formula  space group  case  theory  remark  result
a Ga dangling bond (backed by three N) near the interface of Si3N4 on the polar faces of Al0.25Ga0.75N  -  0.6 Å into the Al0.25Ga0.75N from interface 1, the metal face, (0001), of Al0.25Ga0.75N against Si3N4, total charge 0, reaction: among the atoms of Ga• + HF, a step that breaks Al-H and N-H and forms H-H  LC-ωPBE  one path at one site in one model; a carrier stays in the bands, so the reacting atoms have another charge; not checked against measurements  reaction energy (final less initial state) 0.91 eV
amorphous ternary oxide containing gallium and zinc in a mole ratio of 5 to 1  -  O atom (bonded to 2 Ga and 1 Zn; 2.30 Å from the defect) at interstitial H (charge -1; as a hydroxyl; nearest metals Zn at 2.4 Å, Ga at 2.4 Å, Ga at 2.9 Å, Ga at 3.1 Å and Ga at 3.6 Å)  LAK on r2SCAN geometries  such values missed their lab check; a learned potential made the glass; metals trap two of the electrons, and in HSE06 such forms are almost never as stable as charge +1; includes a lasting rearrangement of the glass  quadrupole coupling C_Q of ¹⁷O 3.87 MHz
the transition state of the gas-phase abstraction RhCl(PF3)2 + H → Rh(PF3)2 + HCl  -  doublet path  ωB97X-D3(BJ)  -  magnitude of the imaginary frequency 478 cm-1; Rh-H distance (additional bond between the two reactants) 1.63 Å; Rh-H Mayer bond order (additional bond between the two reactants) 0.52; total Hirshfeld charge on the first reactant's atoms -0.05 e; net spin population on the first reactant's atoms 1.00
additional silicon atom in the amorphous Ru37Ta37N26 matrix  -  seeded in the largest open-volume sites and relaxed, site-averaged  RPBE on r2SCAN geometries  the same calculation in r2SCAN missed its lab check; a learned potential made the glass; other atoms move most in some hops; single hops understate the barrier to diffusion  barrier of the easiest single hop 0.97 eV; solution energy at the easiest hop's saddle (against bulk Si) 1.51 eV
C_Se in free-standing monolayer 1T-SnSe2  -  -  r2SCAN+rVV10 + spin-orbit coupling  depends on the cell's size; the same atoms are lower as another defect; such values missed their lab check  transition level above valence band (0/-1) 1.13 eV; transition level below conduction band (0/-1) -0.05 eV; transition level relative to the vacuum level (0/-1) -5.17 eV
4H-SiC  -  interstitial molybdenum atom, most stable geometry for each charge state  r²SCAN  not checked against measurements  transition level above valence band (+1/0) 1.46 eV; pressure coefficient of the transition level's height above the valence band (+1/0) -3 meV/GPa; pressure coefficient of the transition level's depth below the conduction band (+1/0) 5 meV/GPa
reaction Ru(EtCp)2* + H* → Ru(EtCp)* + EtCpH* on Ru(0001)  -  EtCpH: 1-ethylcyclopentadiene  r2SCAN+rVV10//rev-vdW-DF2  the same calculation in rev-vdW-DF2 missed its lab check; the path may rise further; only an estimate, as no saddle converged  activation barrier from the separately adsorbed reactants 1.54 eV
non-crystalline Ga2O3  -  O atom (bonded to 3 Ga; 3.38 Å from the defect) at interstitial H (charge +1; as a hydroxyl; nearest metals Ga at 2.5 Å, Ga at 2.6 Å, Ga at 2.9 Å, Ga at 3.0 Å and Ga at 3.3 Å)  r²SCAN  not checked against measurements; a learned potential made the glass; without the cell's charged background, about 0.2 eV higher per unit of positive charge; with the core hole its sign may differ  initial-state O 1s binding-energy shift (relative to its element's mean in the defect-free film) 0.21 eV; initial-state O 1s binding-energy shift (relative to the same atom without the defect) 0.01 eV
Mn-doped Σ9 (221)[1-10] symmetric tilt grain boundary of fcc Cu  -  solute swapped for a Cu atom 2.2 Å from the plane of the boundary, one per 0.77 nm² of boundary area  r²SCAN  this method missed its lab check  segregation energy from a substitutional site in bulk Cu (negative if bound) 0.01 eV
amorphous Al2O3 between TaN(001) electrodes with 4.8 more O per nm²  -  Ta atom (bonded to 1 O at 2.02 Å and 5 N at 2.14 to 2.34 Å; bonded to the added O; 4.3 Å into the electrode from the electrode's outer plane) at interstitial O (3.3 Å into the electrode from the electrode's outer plane) in a stack  r2SCAN ΔSCF  atoms' shifts narrowly missed their lab check; one small model of the interface; the stack has a lower, rebuilt form; includes a wider rearrangement of the stack  difference of the Ta 4f binding energy from that of gaseous TaF5 (the solid's counted from the Fermi level, and the gas's from the vacuum level) -11.80 eV; core-level Ta 4f binding-energy shift (relative to the mean line inside the electrode without the defect) -0.06 eV
interstitial H near the interfaces of HfO2 over SiO2 on Si(001)  -  Δz = 0.7 Å into Si from interface 1 (top (001) face, Si against SiO2), 2 Si bonded in the +1 state, 1 Si in the -1 state  HSE  one site in one model  net spin moment (charge state +1) 0.00 μB; length of the H atom's shortest bond, to Si (charge state +1) 1.623 Å; intrinsic atomic orbital (IAO) charge of the H atom (charge state +1) -0.16 e
SrTiO3 in its perovskite form  -  (001) thin film with in-plane lattice fixed to that of LaNiO3, I4cm structure, pseudocubic frame with a ≤ b  DFT-LDA  not checked against measurements; the cell is polar, so this may be a frozen ferroelectric's response; omits the quantum motion that keeps real SrTiO3 non-polar  ionic polarization from formal charges 14.1 μC/cm²
wurtzite AlN with 16.7% Y on the cation sublattice  -  film orientation (0001), +3% biaxial strain, single quasi-random Al40Y8N48 supercell, mono-domain  r²SCAN  not checked against measurements  elastic constant C11 280 GPa; elastic constant C12 106 GPa; elastic constant C13 107 GPa; elastic constant C33 241 GPa; elastic constant C44 110 GPa
interstitial H in amorphous In-Ga oxide (In:Ga = 1:1)  -  charge -1, as a hydroxyl whose O is bonded to In at 2.11 Å, In at 2.12 Å, with the next O 1.61 Å from H  r²SCAN  a learned potential made the glass; this method's wavenumbers just missed their lab check  harmonic O-H stretch wavenumber 3177 cm-1; O-H bond length 0.989 Å; Bader charge of H 0.61 e
W replacing Si at the coincidence-lattice interface between Si-terminated CoSi2(111) and β-Si3N4(0001)  -  substituting for Si 2.3 Å from the interface plane, one solute atom per 0.49 nm², matched at 4:1 surface cells, rotated by 0°, Si3N4 strained by -1.2% and -1.2%  r²SCAN  not checked against measurements; an idealized interface, with no sites tried inside the Si3N4  segregation energy from a substitutional site in bulk CoSi2 (negative if bound) 0.05 eV
MoS2 monolayer with an F adatom density of 2.9 nm⁻²  -  reaction F(g) → F(surface), lateral cell area of 1.40 nm²  HSE06//r2SCAN+rVV10  not checked against measurements; a rebuilt layer, which a real surface needn't reach  mean reaction energy (from zero up to this coverage) -1.74 eV
bare Rh(111)  -  O atom (in MoO2; bonded to Mo, and to Rh of the surface) of the adsorbed product of the step MoO2Cl* → MoO2* + Cl* (earlier: MoO2Cl2 dissociates at its bond to Cl), coverage 1.01 per nm²  r2SCAN ΔSCF on r2SCAN+rVV10 geometries  its lab check passed, but had no case like this; the product may have lower forms  core-level O 1s binding energy (from the Fermi level, calibrated to one measured line) 529.39 eV
monoclinic HfO2  P21/c  interstitial nitrogen atom next to an interstitial nitrogen atom, charge +1, spin 1/2, about C1 symmetry, nucleus: O with 3 Hf at 2.04 to 2.12 Å, 2.53 Å from the atom with the most spin  PBEsol on HSE06 geometries  this charge is never the stable one; the sign means little, as η is near 1  quadrupole coupling eQVzz/h of ¹⁷O -0.70 MHz
Mg_Al–Hf_Al defect pair at the (10-10) 180° domain wall in wurtzite AlN  -  IDB* (zigzag) domain wall, defect charge 0, positions (0.333, 0.667, 0) and (-0.667, -0.333, 0) in units of the non-polar parent lattice vectors, 93 Å² of wall per defect  r2SCAN+rVV10  not checked against measurements  binding energy to the wall (positive if they attract) 0.064 eV; size of its energy difference between the two domains 0.000 eV
the gas-phase dissociative electron attachment e⁻ + ClF3 → ClF2 + F⁻  -  -  r2SCAN-D4//ωB97X-D3(BJ)  not checked against measurements  thermochemical threshold energy at 0 K -1.33 eV
gaseous SeMe(iPr)  -  name: isopropyl(methyl)selenium  B2GP-PLYP-D3(BJ)//ωB97X-D3(BJ)  not checked against measurements; the ion is at best metastable  adiabatic electron affinity (the anion is in loosely held pieces) -0.60 eV; anion vertical detachment energy (the anion is in loosely held pieces) 1.87 eV
Mo  Im-3m  free-standing 1.71 nm diameter [110] nanowire, 65 atoms per repeat, 300 K, current along the wire  PBEsol on rescaled r2SCAN geometries  not checked against measurements; the k-mesh may miscount a channel  ballistic conductance (Fermi level shifted by -0.2 eV) 12.0 G₀; ballistic conductance (Fermi level shifted by -0.1 eV) 15.7 G₀; ballistic conductance (Fermi level shifted by +0.1 eV) 15.2 G₀; ballistic conductance (Fermi level shifted by +0.2 eV) 15.5 G₀
amorphous In-Ga-Zn-O (In:Ga:Zn = 2:2:1)  -  In atom (bonded to 5 O at 2.06 to 2.21 Å), defect-free quenched configuration #6  HSE06 on r2SCAN geometries  such values missed their lab check, which had only other elements; a learned potential made the glass; the sign means little, as η is near 1  quadrupole coupling C_Q of ¹¹⁵In -221 MHz
tetragonal Zr2Si  I4/mcm  vacant silicon site  PBEsol + dilute-defect thermodynamics  not checked against measurements  effective formation energy at low temperature (stoichiometric crystal) 2.44 eV
Si(111) capped by a monolayer of F, one on each topmost Si  -  etch step (*Si)SiF3 + HF(g) → *SiH + SiF4(g) (HF breaking the last Si-Si back bond; once the site has reacted with 2 F2), lateral cell area of 1.15 nm²  transition-state theory on rev-vdW-DF2//r2SCAN+rVV10  r2SCAN+rVV10 missed its lab check on barriers; a lower path may exist; an adsorbed atom starts beneath the surface  log10 of the rate of crossing the barrier in s⁻¹ (from the gas at 1 Torr, per free site, 25 °C) -19.0; log10 of the rate of crossing the barrier in s⁻¹ (from the gas at 1 Torr, per free site, 250 °C) -9.7; log10 of the rate of crossing the barrier in s⁻¹ (from the gas at 1 Torr, per free site, 600 °C) -4.7; log10 of the rate constant of crossing the barrier in s⁻¹ (from the adsorbed state, 25 °C) -11.2
near-interface V_O, SiO2 on the polar faces of GaN  -  amorphous SiO2 on GaN(0001) (Ga face), interface no. 1, 0.7 Å from the interface into the SiO2, nearest neighbours 2 Ga + 1 Si  HSE  one site in one model; shallow levels aren't counted  stable charge with the Fermi level at the VBM of GaN 2 e; stable charge with the Fermi level at the CBM of GaN 0.00 e
transition state of the gas-phase reaction Si(CH3)3(NHSi(CH3)3) + Si(NH2)4 → Si(CH3)3(NHSi(NH2)3) + Si(CH3)3(NH2)  -  singlet path; second reactant: a molecular model of an amino group; surface modeled: silicon nitride  ωB97X-D3(BJ)  -  H-N distance (forming bond) 1.11 Å; H-N Mayer bond order (forming bond) 0.67
gas-phase dissociative ionization e⁻ + PH2(OEt) → PH(OEt)⁺ + H + 2 e⁻  -  -  PBE0-D3(BJ)//ωB97X-D3(BJ)  not checked against measurements  thermochemical threshold energy at 0 K 10.97 eV
the gas-phase dissociative ionization e⁻ + SiHCl2Br → SiHCl2⁺ + Br + 2 e⁻  -  -  CCSD(T)//ωB97X-D3(BJ)  not checked against measurements  thermochemical threshold energy at 0 K 11.73 eV
gas-phase reaction MoH2Cp2 + Si(NH2)4 → MoH(NH2)Cp2 + SiH(NH2)3  -  second reactant: a molecular model of an amino group; surface modeled: silicon nitride  transition-state theory with Eckart tunneling on r2SCAN-D4//ωB97X-D3(BJ)  not checked against measurements  log10 of the rate constant in cm³ molecule⁻¹ s⁻¹ (100 °C, high-pressure limit) -45.4; log10 of the rate constant in cm³ molecule⁻¹ s⁻¹ (200 °C, high-pressure limit) -39.2; log10 of the rate constant in cm³ molecule⁻¹ s⁻¹ (300 °C, high-pressure limit) -35.1; log10 of the rate constant in cm³ molecule⁻¹ s⁻¹ (400 °C, high-pressure limit) -32.2
wurtzite AlN  -  vacant aluminum site next to an interstitial hydrogen atom, charge 0, spin 1, about Cs symmetry, nucleus: Al with 4 N at 1.83 to 1.92 Å, 3.15 Å from the atom with the most spin, mean of 2 alike  DD-PBE0 on HSE06 geometries  the isotropic part lacks core polarization  isotropic ²⁷Al hyperfine coupling a -4.35 MHz; axial ²⁷Al hyperfine coupling b (A∥ = a + 2b) -0.24 MHz
reaction 3 RhF6(g) + 17/6 Si3H8(g) → Rh3Si4(s) + 9/2 SiF4(g) + 34/3 H2(g)  -  -  optB88-vdW//rev-vdW-DF2  this method missed its lab check, putting depositions too far uphill  electronic reaction energy -50.51 eV; reaction free energy with each gas at 1 bar (200 °C) -55.46 eV; reaction free energy with each gas at 1 bar (300 °C) -56.40 eV; reaction free energy with each gas at 1 bar (400 °C) -57.35 eV